Computed values

Task: estimate the r2SCAN+rVV10 result for initially bare W(110), after adsorbing 10.6 N per nm² (0.85 nm² cell) (remark: a rebuilt layer, which a real surface needn't reach; from a provisional projection).
Answer: initial-state average ICOHP of the back bonds to W left unbroken, for surface W that gains 2 added N neighbors -2.60 eV and mean ICOHP of remaining tungsten–tungsten back bonds after the modification at surface W attached to 2 added N -1.96 eV